crystal & symmetry & functional & volume, as a learned potential alone relaxes it [Å³ per atom] & formation energy, as a learned potential alone relaxes it [eV per atom] & energy above rivals, as a learned potential alone relaxes it [meV per atom] \\
\hline
CaY2Cu2 & No. 63 & a learned potential, which relaxed it where DFT didn't & 26.15 & -0.125 & 68 \\
Rh2CuH3 & R-3m & a learned potential, which relaxed it where DFT didn't & 8.21 & 0.081 & 90 \\
LiPbSb & F-43m & the learned potential PET-MAD, at its own relaxed structure and not DFT's & 25.78 & -0.303 & 76 \\
YSiC & No. 63 & a learned potential, which relaxed it where DFT didn't & 16.16 & -0.436 & 182 \\